{"formula": "TaSnS3Se", "case": "2D sheet", "xc": "MS2", "density of states within about 0.2 eV of the Fermi energy [states/eV per atom]": 0.398}
{"formula": "HfSTe", "sg": "P3m1, trigonal", "xc": "PBE+D3(BJ)", "length of lattice vector a [Å]": 3.734, "unit cell dimension c [Å]": 6.241, "volumetric mass density [g/cm³]": 7.451, "avg. NN distance rNN [Å]": 2.647}
{"formula": "PbCdS2", "sg": "P-6m2, hexagonal", "xc": "r²SCAN+rVV10", "ΔEf [eV/atom]": -0.45}
{"formula": "Ni4GeSi3", "sg": "R3", "xc": "PET-OMat-S (machine-learned potential)", "minimum optical phonon frequency ω_min at the Γ point (imaginary modes negative) [cm^-1]": 104.6}